Calculated properties

At the PBE level, monoclinic Al6 Cu4 Ir1 Ru1 (P2/m) shows a D(E) averaged from about 0.4 eV below to about 0.4 eV above E_F of 0.364 states/eV per atom.
At the PBE level, rhombohedral Ca1 Fe4 O8 Zn1 (R3m) (under uniaxial strain of -3% in the [1-100] direction) (remark: doubtful: the cells may differ in a second way, such as a distortion that only some of them made, so their differences needn't come from the stated change) shows a D(E) averaged from about 0.4 eV below to about 0.4 eV above E_F of 0.458 states/eV per atom, a spin polarization P close to the Fermi level of -25.35 %, a maximum spin magnetic moment on a single atom of 3.652 μ_B, a strain energy of 3.067 meV/atom and a longitudinal stress in uniaxial tension (+) or compression (−) of -3.618 GPa.